Computed values

crystal, space group, case, theory, result
ZrWMo₂N₄, "P3̄m1, trigonal", -, SevenNet-l3i5 (machine-learned potential), cell volume per atom 10.8 Å3/atom
WS3, P4/nmm, -, DFT (PBE), cell volume per atom 33.0 Å3/atom
chromia, "R3̄c, rhombohedral", (112̄0) plane strained biaxially by -0.5%, PET-OMat-S (machine-learned potential), E_strain 0.578 meV per atom; mean in-plane normal stress in the tension-positive convention -1.787 GPa
LuCu₂Li, "Fm3̄m, cubic", in the unit cell of LuCu₂In, DFT (PBEsol), electronic density of states near the Fermi level (within about 0.2 eV) 0.684 states/eV per atom; Fermi velocity averaged over the Fermi surface 5.433 10⁵ m/s